W (Pm-3n), Fe migration by the interstitial mechanism
functional: PBEsol on r²SCAN geometries
remark: the same calculation in r2SCAN missed its lab check
E$_{saddle}$,max − E$_{sub}$: 4.94 eV